{"formula": "monoclinic InTlCaBrCl3", "sg": "Cm, monoclinic", "xc": "LDA", "remark": "doubtful: it includes the strain energy of another functional's geometry", "ΔH_mix relative to CaTlInBr4 (Cm) and CaTlInCl4 (Cm) [meV atom⁻¹]": 7.821}